Computed values

crystal; method; remark; result
fluorite CaF2(110)/orthorhombic AgCuS(010) heterojunction, lattice match 2; r2SCAN+rVV10 with HSE06 band edges; -; "valence band discontinuity ΔEv (positive if higher in CaF2) -3.03 eV; conduction band discontinuity ΔEc (positive if higher in CaF2) 5.34 eV"
P-3m1 Sc2C(0001) on Fm-3m MgO(100); r2SCAN+rVV10 with HSE06 band edges; this method failed a lab check: a barrier's change between two metals on one substrate; "n-type barrier height 0.988 eV; p-type barrier height 5.71 eV"
orthorhombic NdRhO3(100) with a fcc Au(111) overlayer; r2SCAN+rVV10; this method failed a lab check: work of separation; ideal work of separation 1.30 J/m^2
Fm-3m TiN(100) on Pn-3m SiC2N4(100); r2SCAN+rVV10 with HSE06 band edges; this method failed a lab check: a barrier's change between two metals on one substrate; "n-type barrier height 2.48 eV; p-type barrier height 3.09 eV"